Q: What does TPSS give for TiVS2 in P-31m (remark: doubtful: it includes the strain energy of another functional's geometry)?
A: The mixing enthalpy with respect to P63/mmc TiS and P63/mmc VS is 9.464 meV per atom.